Computed values

A chlorine-for-nitrogen substitution (ClN) in wurtzite aluminum nitride (neutral, Cl relaxed off the site, 1e20 defects/cm³, averaged over directions) was studied in PBEsol (partly with r²SCAN force constants) + T-matrix and Boltzmann transport (remark: the same calculation in r2SCAN missed its lab check; the change in the bonds probably reaches beyond the atoms calculated), where its suppression of the phonon thermal conductivity at 300 K equals 73 % and its additional thermal resistivity at 300 K equals 8.7 m K/kW.
Sodium on a lattice site (NaC) in diamond (carbon) (charge +1, 2 unpaired electrons, no free-carrier scattering, 1e20 defects/cm³) was studied in r²SCAN + T-matrix and Boltzmann transport (remark: this method missed its lab check on dopants that give free carriers; leaves out scattering by the defect's spin or reorientation; rough, as its spin state depends on the k-points), where its suppression of the phonon thermal conductivity at 300 K equals 76 % and its additional thermal resistivity at 300 K equals 1.4 m K/kW.
An antimony-for-germanium substitution (SbGe) in rutile germanium dioxide (charge +1, no free-carrier scattering, 1e20 defects/cm³, averaged over directions) was studied in r²SCAN + T-matrix and Boltzmann transport (remark: this method missed its lab check on dopants that give free carriers; the defect's scattering is probably a little low), where its suppression of the phonon thermal conductivity at 300 K equals 9.4 % and its additional thermal resistivity at 300 K equals 1.9 m K/kW.
Within PBEsol (partly with r²SCAN force constants) + T-matrix and Boltzmann transport, a boron-for-silicon substitution (BSi) in β-silicon nitride (space group P63/m) (charge -1, no free-carrier scattering, 1e20 defects/cm³, averaged over directions) (remark: the same calculation in r2SCAN missed its lab check on dopants that give free carriers; the defect's scattering is probably a little low; this method makes the pure crystal's conductivity far too high; a defect's relative effect may be much too large) is found to have a suppression of the phonon thermal conductivity at 300 K of 16 %.
Bromine on a lattice site (BrGe) in diamond-cubic germanium (space group Fd-3m) (charge +1, no free-carrier scattering, 1e20 defects/cm³) was studied in r²SCAN + T-matrix and Boltzmann transport (remark: this method missed its lab check on dopants that give free carriers; rough, as its electronic state depends on the k-points; rough, as an atom is too loosely held to be harmonic), where its suppression of the phonon thermal conductivity at 300 K equals 54 % and its additional thermal resistivity at 300 K equals 19 m K/kW.
An iron-for-gallium substitution (FeGa) in beta-gallium oxide (space group C2/m) (octahedral Ga site, charge +2, 3 unpaired electrons, no free-carrier scattering, 1e20 defects/cm³, averaged over directions) was studied in r²SCAN + T-matrix and Boltzmann transport (remark: this method missed its lab check on dopants that give free carriers; the defect's scattering is probably a little low; leaves out scattering by the defect's spin or reorientation; the change in the bonds probably reaches beyond the atoms calculated; probably a little high, from the phonon mesh), where its suppression of the phonon thermal conductivity at 300 K equals 12 % and its additional thermal resistivity at 300 K equals 7.6 m K/kW.
Within r²SCAN + T-matrix and Boltzmann transport, a hafnium-for-carbon substitution (HfC) in 4H-silicon carbide (4H polytype, hexagonal (h) C site, charge +2, Hf relaxed off the site, like an interstitial beside a vacancy, no free-carrier scattering, 1e20 defects/cm³, averaged over directions) (remark: this method missed its lab check on dopants that give free carriers; the defect's scattering is probably a little low) is found to have a suppression of the phonon thermal conductivity at 300 K of 78 % and an additional thermal resistivity at 300 K of 8.3 m K/kW.
Within PBEsol (partly with r²SCAN force constants) + T-matrix and Boltzmann transport, a germanium-for-tin substitution (GeSn) in rutile tin dioxide (neutral, 1e20 defects/cm³, averaged over directions) (remark: the same calculation in r2SCAN missed its lab check) is found to have a suppression of the phonon thermal conductivity at 300 K of 9.2 % and an additional thermal resistivity at 300 K of 2.6 m K/kW.
A calcium-for-magnesium substitution (CaMg) in cubic magnesium oxide (space group Fm-3m) (neutral, 1e20 defects/cm³) was studied in r²SCAN + T-matrix and Boltzmann transport (remark: this method missed its lab check), where its suppression of the phonon thermal conductivity at 300 K equals 12 % and its additional thermal resistivity at 300 K equals 2.5 m K/kW.
F on O's site in wurtzite BeO (space group P63mc) (charge +1, no free-carrier scattering, 1e20 defects/cm³, averaged over directions) was studied in r²SCAN + T-matrix and Boltzmann transport (remark: this method missed its lab check on dopants that give free carriers; the defect's scattering is probably a little low), where its suppression of the phonon thermal conductivity at 300 K equals 33 % and its additional thermal resistivity at 300 K equals 1.4 m K/kW.
An aluminum-for-germanium substitution (AlGe) in zinc-blende GeSi (ordered model, charge -1, no free-carrier scattering, 1e20 defects/cm³) was studied in PBEsol (partly with r²SCAN force constants) + T-matrix and Boltzmann transport (remark: the same calculation in r2SCAN missed its lab check on dopants that give free carriers; the real, disordered material conducts heat much less well), where its suppression of the phonon thermal conductivity at 300 K equals 30 % and its additional thermal resistivity at 300 K equals 4.0 m K/kW.
Be on Al's site in zinc-blende AlP (space group F-43m) (charge -1, no free-carrier scattering, 1e20 defects/cm³) was studied in HSE06 (partly with r²SCAN force constants) + T-matrix and Boltzmann transport (remark: the same calculation in r2SCAN missed its lab check on dopants that give free carriers; the defect's scattering is probably a little low), where its suppression of the phonon thermal conductivity at 300 K equals 22 % and its additional thermal resistivity at 300 K equals 2.7 m K/kW.
Within PBEsol (partly with r²SCAN force constants) + T-matrix and Boltzmann transport, a tungsten-for-gallium substitution (WGa) in zinc-blende gallium phosphide (space group F-43m) (charge -1, no free-carrier scattering, 1e20 defects/cm³) (remark: the same calculation in r2SCAN missed its lab check on dopants that give free carriers; the defect's scattering is probably a little low; from a small supercell, whose images affect the defect strongly) is found to have a suppression of the phonon thermal conductivity at 300 K of 62 % and an additional thermal resistivity at 300 K of 17 m K/kW.
Within PBEsol (partly with r²SCAN force constants) + T-matrix and Boltzmann transport, Ni on In's site in bixbyite In2O3 (space group Ia-3) (S6-symmetric In site, charge +1, no free-carrier scattering, 1e20 defects/cm³) (remark: the same calculation in r2SCAN missed its lab check on dopants that give free carriers; the defect's scattering is probably a little low; the change in the bonds probably reaches beyond the atoms calculated) is found to have a suppression of the phonon thermal conductivity at 300 K of 7.5 % and an additional thermal resistivity at 300 K of 6.3 m K/kW.
A hydrogen-for-arsenic substitution (HAs) in zinc-blende indium arsenide (charge +2, H relaxed off the site, like an interstitial beside a vacancy, no free-carrier scattering, 1e20 defects/cm³) was studied in PBEsol (partly with r²SCAN force constants) + T-matrix and Boltzmann transport (remark: the same calculation in r2SCAN missed its lab check on dopants that give free carriers; the defect's scattering is probably a little low; the host's gap nearly or wholly closes in this functional), where its suppression of the phonon thermal conductivity at 300 K equals 65 % and its additional thermal resistivity at 300 K equals 88 m K/kW.
Within r²SCAN + T-matrix and Boltzmann transport, an indium-for-zinc substitution (InZn) in wurtzite zinc oxide (space group P63mc) (charge +1, no free-carrier scattering, 1e20 defects/cm³, averaged over directions) (remark: this method missed its lab check on dopants that give free carriers; the defect's scattering is probably a little low) is found to have a suppression of the phonon thermal conductivity at 300 K of 24 % and an additional thermal resistivity at 300 K of 6.6 m K/kW.
Interstitial copper (Cu_i) in zinc-blende indium phosphide (charge +1, no free-carrier scattering, 1e20 defects/cm³) was studied in HSE06 (partly with r²SCAN force constants) + T-matrix and Boltzmann transport (remark: the same calculation in r2SCAN missed its lab check on dopants that give free carriers; the defect's scattering is probably a little low; rough, as it relaxed to another structure than r2SCAN's; that move may be an artifact of one k-point), where its suppression of the phonon thermal conductivity at 300 K equals 61 % and its additional thermal resistivity at 300 K equals 22 m K/kW.
A germanium-for-aluminum substitution (GeAl) in B3 aluminum arsenide (charge +1, no free-carrier scattering, 1e20 defects/cm³) was studied in HSE06 (partly with r²SCAN force constants) + T-matrix and Boltzmann transport (remark: the same calculation in r2SCAN missed its lab check on dopants that give free carriers; the defect's scattering is probably a little low), where its suppression of the phonon thermal conductivity at 300 K equals 39 % and its additional thermal resistivity at 300 K equals 6.3 m K/kW.
Within HSE06 (partly with r²SCAN force constants) + T-matrix and Boltzmann transport, interstitial copper (Cu_i) in c-boron phosphide (charge +1, no free-carrier scattering, 1e20 defects/cm³) (remark: the same calculation in r2SCAN missed its lab check on dopants that give free carriers) is found to have a suppression of the phonon thermal conductivity at 300 K of 63 % and an additional thermal resistivity at 300 K of 3.2 m K/kW.
A nitrogen-for-oxygen substitution (NO) in monoclinic hafnium oxide (space group P21/c) (threefold O site, charge -1, no free-carrier scattering, 1e20 defects/cm³, averaged over directions) was studied in r²SCAN + T-matrix and Boltzmann transport (remark: this method missed its lab check on dopants that give free carriers; the defect's scattering is probably a little low; the host's anharmonic force constants fit less well than usual), where its suppression of the phonon thermal conductivity at 300 K equals 2.7 % and its additional thermal resistivity at 300 K equals 2.1 m K/kW.
A carbon-for-boron substitution (CB) in cubic boron nitride (space group F-43m) (charge -1, C relaxed off the site, no free-carrier scattering, 1e20 defects/cm³) was studied in r²SCAN + T-matrix and Boltzmann transport (remark: this method missed its lab check on dopants that give free carriers; the defect's scattering is probably a little low), where its suppression of the phonon thermal conductivity at 300 K equals 43 % and its additional thermal resistivity at 300 K equals 0.94 m K/kW.
Within HSE06 (partly with r²SCAN force constants) + T-matrix and Boltzmann transport, a hafnium-for-zinc substitution (HfZn) in rhombohedral indium gallium zinc oxide (space group R3m) (ordered model, charge +2, no free-carrier scattering, 1e20 defects/cm³, averaged over directions) (remark: the same calculation in r2SCAN missed its lab check on dopants that give free carriers; the defect's scattering is probably a little low; the real, disordered material conducts heat much less well; probably a little high, from the phonon mesh) is found to have a suppression of the phonon thermal conductivity at 300 K of 22 % and an additional thermal resistivity at 300 K of 11 m K/kW.
Within HSE06 (partly with r²SCAN force constants) + T-matrix and Boltzmann transport, a zinc-for-aluminum substitution (ZnAl) in α-alumina (space group R-3c) (charge -1, no free-carrier scattering, 1e20 defects/cm³, averaged over directions) (remark: the same calculation in r2SCAN missed its lab check on dopants that give free carriers; the defect's scattering is probably a little low) is found to have a suppression of the phonon thermal conductivity at 300 K of 19 % and an additional thermal resistivity at 300 K of 6.3 m K/kW.
Interstitial W in zinc-blende GaAs (space group F-43m) (neutral, 1e20 defects/cm³) was studied in PBEsol (partly with r²SCAN force constants) + T-matrix and Boltzmann transport (remark: the same calculation in r2SCAN missed its lab check; from a small supercell, whose images affect the defect strongly; the force constants are rough), where its suppression of the phonon thermal conductivity at 300 K equals 58 % and its additional thermal resistivity at 300 K equals 39 m K/kW.